tungsten hemicarbide (W2C) (P-31m, #162), Co dissolved, element-rich limits at μ_i = μ_i(pure element) or where a vacancy formation energy reaches zero, other compounds neglected; optB86b-vdW on r2SCAN geometries (remark: the same calculation in r2SCAN missed its lab check; this route is in doubt); equilibrium activation energy Q for diffusion via W vacancies in the W-rich limit, measured from its lowest-energy site 4.07 eV; equilibrium E_a for W-vacancy-assisted diffusion from the ground-state site, C-rich 3.99 eV